DFT (PBEsol) run on BaSrRhH5 [Imm2] finished: frequency of the lowest Γ-point optical mode (negative values denote imaginary frequencies) = 101.2 cm^-1
SevenNet-0 (machine-learned potential) run on HgCdZn2TeSe3 [Pm] finished: frequency of the lowest Γ-point optical mode (negative values denote imaginary frequencies) = 18.18 cm^-1
r2SCAN meta-GGA run on GdAu2Pb [Fm-3m] finished: frequency of the lowest Γ-point optical mode (negative values denote imaginary frequencies) = 69.87 cm^-1
HISS+SOC run on BaTl2Se2O8 [R-3m] finished: frequency of the lowest Γ-point optical mode (negative values denote imaginary frequencies) = -36.68 cm^-1
DFT (PBEsol) run on KF2H [R-3m] finished: frequency of the lowest Γ-point optical mode (negative values denote imaginary frequencies) = 132.1 cm^-1, ⟨ε∞⟩ = 1.718, static refractive index n(0) averaged over directions = 1.310, extraordinary minus ordinary refractive index = 0.046; vs expt.: KF2H (I4/mcm): refractive index 1.327 (at 589 nm, least principal value)
DFT (PBEsol) run on Sc3TaSn2 [P-3m1] finished: frequency of the lowest Γ-point optical mode (negative values denote imaginary frequencies) = 73.98 cm^-1
MACE-MPA-0 (machine-learned potential) run on inverse Heusler Fe2CoGe finished: frequency of the lowest Γ-point optical mode (negative values denote imaginary frequencies) = 204.7 cm^-1
DFT (PBEsol) run on Ti3IrN [Pm-3m] finished: frequency of the lowest Γ-point optical mode (negative values denote imaginary frequencies) = 77.07 cm^-1